First-principles data

Crystal	Symmetry	Case	Functional	Result
W2PbBaO8	I-4, tetragonal	-	PBE	hole mass (harmonic mean over directions) 2.739 m_e
SnSi3	R3m, rhombohedral	in the GeSi3 lattice	LDA	density of states within about 0.2 eV of the Fermi level 0.058 states/eV per atom